PW91 gives KIn2Ga (F-43m) (remark: doubtful: it includes the strain energy of another functional's geometry) a ΔH_mix relative to KIn3 (Fm-3m) and KGa3 (Fm-3m) of -5.170 meV/atom.